When InGaSbAs [Pmm2] is calculated with PET-OMat-S (machine-learned potential), the lowest optical phonon at the zone centre (negative if imaginary) is 49.29 cm⁻¹.
We ran DFT-PBEsol on an isolated sheet of ordered W₀.₅Mo₀.₅Te₂ (biaxial in-plane strain ε = +0.8%) (remark: without LO-TO splitting) and found that its top optical phonon is 286 cm-1.
We ran rev-vdW-DF2 on TaReSe4 [P2/m] and found that its volume is 20.9 Å³/atom.
We ran DFT-PBEsol on hexagonal BaPt₅ [P6/mmm] (-0.5% equibiaxial strain in (112̄0)) and found that its density of states within about 0.2 eV of the Fermi level is 0.606 states/eV per atom, its energy relative to the unstrained cell is 0.807 meV/atom and its mean in-plane stress, positive in tension is -1.486 GPa.
When Co2Cu [I4/mcm] is calculated with EAM (force field), the lowest optical phonon at the zone centre (negative if imaginary) is -70.53 cm⁻¹.
We ran DFT-PBE on tetragonal Ag₂KPS₄ [I4̄2m] (+2% equibiaxial strain in (100)) and found that its mean electron mass is 0.24 m_e.
We ran PET-OMAD-S (machine-learned potential) on MgLa6Ga [P4/mmm] and found that its bulk modulus is 35 GPa.
When monoclinic AgAlMo₁₂Pt₂ [P2/m] (-3% equibiaxial strain in (010)) is calculated with SCAN, the volume is 14.7 Å³/atom.
When orthorhombic Mo₂ReS₈Ti [Pmm2] is calculated with r2SCAN+SOC (remark: doubtful: it includes the strain energy of another functional's geometry), the energy of formation is -0.89 eV/atom.
When a sheet of SnO (+4% uniaxial strain along a shortest lattice vector, other dimensions held) is calculated with DFT-PBE, the energy relative to the unstrained cell is 5.913 meV/atom and the uniaxial stress, positive in tension is 1.180 N/m.
We ran rSCAN on EuAgBi [P63/mmc] (+2% biaxial strain in the (0001) plane) and found that its net moment is 2.33 μB/atom.
When monoclinic ordered Mo₀.₅W₀.₅TiO₄ [Cm] is calculated with DFT (LDA), the density of states within about 0.4 eV of the Fermi level is 0.228 states/eV per atom.
We ran MACE-MPA-0 (machine-learned potential) on orthorhombic B₄HfMo [Pmmm] and found that its lowest optical phonon at the zone centre (negative if imaginary) is 124.5 cm⁻¹.
We ran DFT-PBE on trigonal CMoNZr [P3m1] and found that its energy of formation is -0.44 eV/atom.
When orthorhombic O₆Pb₂SnZr [Amm2] is calculated with DFT-HSE06, the calculated band gap is 3.65 eV.
When an isolated sheet of SSeW (biaxial in-plane strain ε = -1%) is calculated with GFN1-xTB (tight binding), the hole mass (harmonic mean over directions) is 0.788 m_e, the energy relative to the unstrained cell is 2.372 meV/atom and the mean in-plane stress, positive in tension is -1.316 N/m.